DFT-HSE06 run on tetragonal TiRh, +1% equibiaxial strain in (001) finished: calculated band gap = 0.00 eV; vs expt.: unstrained TiRh (phase not stated): band gap 0 eV (a metal, no gap)